Simulation summary

According to revPBE, RbAu (Pm-3m) ((001) in-plane biaxial strain of -3%) has a computed band-gap energy of 0.00 eV.
According to GGA-PBEsol, BaSnZr2O6 (Pmm2) (+1% biaxial strain in the (001) plane) has a computed band-gap energy of 2.75 eV.